DFT results

| compound | functional | remark | result |
|---|---|---|---|
| atomic I adsorbed on Ir(111) | rev-vdW-DF2 | - | zero-point energy change on adsorption 0.02 eV; net Bader charge on the adsorbate 0.08 e; work function change on adsorption (one adsorbate per 1.03 nm²) -0.57 eV; highest harmonic wavenumber of the adsorbate 128 cm-1 |
| Al(C₂H₅)Cl₂ on the Al/Sc-terminated (111) surface of Al₃Sc | rev-vdW-DF2 | - | zero-point energy change on adsorption -0.01 eV; net Bader charge on the adsorbate -0.88 e; work function change on adsorption (one adsorbate per 1.16 nm²) 0.04 eV; highest harmonic wavenumber of the adsorbate 2982 cm-1 |
| AlF₂I on the Al/Co-terminated (110) surface of CoAl | rev-vdW-DF2 | a pose with a barely broken bond is lower; some starts fell apart, so it may be short-lived | zero-point energy change on adsorption 0.02 eV; net Bader charge on the adsorbate -0.41 e; work function change on adsorption (one adsorbate per 0.91 nm²) 0.55 eV; highest harmonic wavenumber of the adsorbate 520 cm-1 |
| CH2NH adsorbed on Ru(0001) | rev-vdW-DF2 | - | zero-point energy change on adsorption 0.05 eV; net Bader charge on the adsorbate -0.47 e; work function change on adsorption (one adsorbate per 1.02 nm²) -0.47 eV; highest harmonic wavenumber of the adsorbate 3322 cm-1 |